Simulation summary

Task: estimate the rSCAN result for TaNbN2 (space group P3m1) (+2% uniaxial strain along [11-20], other dimensions held).
Answer: mean density of states in a window of roughly ±0.4 eV centred on EF 0.174 states/eV per atom, E_strain 7.973 meV/atom and uniaxial normal stress (compression negative) 12.21 GPa